First-principles data

The 99Ru Mössbauer spectrum of RuIr (Pmmn) was studied in r2SCAN, where its isomer shift against Ru metal (Ru) equals -0.11 mm/s, its quadrupole coupling (Ru) equals 0.00 mm/s, its field gradient Vzz (Ru) equals -0.028 ×10²¹ V/m² and its field gradient's asymmetry (Ru) equals 0.50.

Within r2SCAN, Ca5RhAg4 (P4/mmm) is found to have a colour CIELAB (L*) of 85, a colour CIELAB (a*) of -1, a colour CIELAB (b*) of 5 and a colour CIELAB (C*) of 5.

Rb2HgO (Cm, no. 8) was studied in HSE06, where its theoretical band gap equals 1.5 eV.

CaMgCu2Ge2 (P-3m1, no. 164) was studied in r2SCAN (remark: metallic, and in good metals electrons carry most of the heat), where its bulk over shear modulus equals 1.56, its longitudinal sound speed equals 5.14 km/s, its transverse sound speed equals 3.02 km/s, its mean sound speed equals 3.35 km/s, its Debye temperature equals 382 K and its minimum lattice thermal conductivity equals 0.92 W/(m K).

Within r2SCAN, LaMg3Ir (P21/m, no. 11) is found to have a shear modulus of 20.1 GPa, a Young's modulus of 53.4 GPa, a Poisson ratio of 0.33, a density of 5.75 g/cm³, a hydrostatic bulk modulus of 51.4 GPa and a universal anisotropy index of 2.2.

Hf3O (R-3c) was studied in r2SCAN, where its field gradient Vzz (Hf) equals -7.49 ×10²¹ V/m², its field gradient's asymmetry (Hf) equals 0.62, its quadrupole coupling size (Hf) equals 610 MHz, its highest NQR line (Hf) equals 125 MHz, its field gradient Vzz (O) equals -0.16 ×10²¹ V/m² and its field gradient's asymmetry (O) equals 0.00.

SrYAgTeSe2 (Cmcm, no. 63) was studied in r²SCAN+rVV10, where its field gradient Vzz (Ag) equals 3.67 ×10²¹ V/m², its field gradient's asymmetry (Ag) equals 0.13, its field gradient Vzz (Sr) equals -2.70 ×10²¹ V/m², its field gradient's asymmetry (Sr) equals 0.48, its quadrupole coupling size (Sr) equals 19.9 MHz and its highest NQR line (Sr) equals 3.26 MHz.

Within r2SCAN, LaRhIn (C2/m) is found to have a plasma frequency of 2.87 eV, a rms Fermi velocity of 3.83 ×10⁵ m/s, a resistivity times mean free path of 24.2 ×10⁻¹⁶ Ω m², a lowest plasma frequency of 2.28 eV, a highest plasma frequency of 3.17 eV and a resistivity times mean free path along best axis of 20.1 ×10⁻¹⁶ Ω m².